With DFT-r2SCAN, we obtain for BaI₈Rb₆ (Fm-3m, cubic) a formation energy per atom of -1.8 eV/atom.